* RhBa3C3N3 (P63/m, No. 176), under 4 GPa pressure: DFT-HSE06 computed lowest direct bandgap 1.714 eV